PBE+D3(BJ) run on Mo1 Se4 W1 in #51, two-dimensional (2D) nanosheet, 2 monolayers finished: E_vac − E_CBM = 3.9 eV
DFT-PBE run on Ca2 O4 Pb1 in #55, (0 1 0) surface, t_film = 9.9 Å finished: E_vac − E_CBM = 3.6 eV
DFT-PBE run on In2 P1 Sb1 in #156, (11-20) surface, t_film = 13.3 Å finished: E_vac − E_CBM = 4.2 eV
r²SCAN+D3(BJ) run on Cu1 I1 in #129, two-dimensional (2D) nanosheet, 5 monolayers finished: E_vac − E_CBM = 2.6 eV; vs experiment: Cu1 I1 (F-43m): electron affinity = 3 eV
DFT-r2SCAN run on Na2 S1 in #225, (1 1 0) surface, t_film = 20.3 Å finished: E_vac − E_CBM = 1.8 eV
DFT-r2SCAN run on Ge5 S1 Te4 in #8, (0 1 0) surface, t_film = 6.1 Å finished: E_vac − E_CBM = 4.2 eV
DFT-PBEsol run on Cd1 Hg1 Se2 in #156, (11-20) surface, t_film = 4.3 Å finished: E_vac − E_CBM = 3.9 eV
DFT-PBEsol run on InTe, sheet finished: E_vac − E_CBM = 3.9 eV
PBE+D3(BJ) run on Ga4Te2SeS in Cm, sheet, 1 layer (remark: doubtful) finished: E_vac − E_CBM = 4.0 eV
PBE+D3 run on S1 Se1 Zn2 in #186, (10-10) surface, t_film = 6.8 Å finished: E_vac − E_CBM = 4.1 eV
DFT-PBE run on Li2 O2 Pd1 in #71, (0 1 0) surface, t_film = 3.8 Å finished: E_vac − E_CBM = 2.6 eV
HSE06@PBE run on In4P3As in Cm, (010) surface, 4.2 Å film finished: E_vac − E_CBM = 3.3 eV
DFT-PBEsol run on Se1 Te8 in #5, (1 0 0) surface, t_film = 14.8 Å finished: E_vac − E_CBM = 4.2 eV
DFT-PBE run on MoSTe, neutral Mo vacancy in a sheet, under +1% of biaxial strain in its plane, 36-atom cell (remark: doubtful) finished: E_vac − E_CBM = 4.3 eV
DFT-r2SCAN run on Al2 As1 N1 in #8, (0 1 0) surface, t_film = 5.4 Å finished: E_vac − E_CBM = 3.4 eV
DFT-PBEsol run on GaAlO3 in R-3, (11-20) surface, 7.3 Å film finished: E_vac − E_CBM = 4.7 eV
DFT-HSE06 run on CuPt-type InAlP2, (11-20) surface, t_film = 16.2 Å finished: E_vac − E_CBM = 3.9 eV
DFT-PBE run on Al1 N2 Sc1 in #123, (1 1 0) surface, t_film = 6.4 Å finished: E_vac − E_CBM = 2.5 eV
DFT-r2SCAN run on Zn5S3Te2 in C2, (100) surface, 8.9 Å film finished: E_vac − E_CBM = 4.0 eV
PBE+D3(BJ) run on Janus SnSSe in #156, two-dimensional (2D) nanosheet, 3 monolayers (remark: doubtful) finished: E_vac − E_CBM = 5.0 eV
DFT-PBEsol run on Li2 N2 Sn1 in #164, (11-20) surface, t_film = 6.5 Å finished: E_vac − E_CBM = 3.6 eV
PW91 run on Mg1 O1 in #225, (0 0 1) surface, t_film = 4.2 Å finished: E_vac − E_CBM = 2.0 eV; vs experiment: Mg1 O1 (Fm-3m): electron affinity = 1 eV
DFT-HSE06 run on P1 Si1, two-dimensional (2D) nanosheet finished: E_vac − E_CBM = 3.6 eV
HSE06@PBE run on wurtzite GaP in P63mc, (11-20) surface, 3.8 Å film finished: E_vac − E_CBM = 3.5 eV; vs experiment: GaP (cubic, F-43m): electron affinity = 4 eV